Simulation summary

Q: What does r²SCAN give for alpha-MoB (-0.8% biaxial strain in the (100) plane) (remark: without LO-TO splitting)?
A: The highest zone-center phonon frequency is 687 cm⁻¹.

Task: estimate the EAM (force field) result for Pd2Cu (space group I4/mmm) (on the lattice of Au2Cu) (remark: without LO-TO splitting).
Answer: highest zone-center phonon frequency 162 cm⁻¹